{"formula": "chalcopyrite AlAgSe2", "xc": "AFQMC on the volume (against r²SCAN)", "auxiliary-field quantum Monte Carlo correction to the volume [%]": -1.1}